Compound & Case & Method & Remark & lg(k$_{fwd}$/s⁻¹) at 200 °C & lg(k$_{fwd}$/s⁻¹) at 300 °C & lg(k$_{fwd}$/s⁻¹) at 400 °C & log10 of the reverse reaction rate per site in s⁻¹ at unit coverages and 300 °C \\
\hline
SiHCH$_{3}$* → CH$_{3}$* + SiH* on Mo(110) & - & harmonic transition-state theory on optB88-vdW//rev-vdW-DF2 & the same calculation in rev-vdW-DF2 missed its lab check on barriers & 1.1 & 3.0 & 4.3 & 3.5 \\
the reaction BH3* → BH2* + H* on Ru(0001) precovered with 5.9 Cl per nm² & 1.02 nm² cell & harmonic transition-state theory on r2SCAN+rVV10//rev-vdW-DF2 & the same calculation in rev-vdW-DF2 missed its lab check on clean surfaces' barriers & 11.9 & 12.2 & 12.5 & 8.7 \\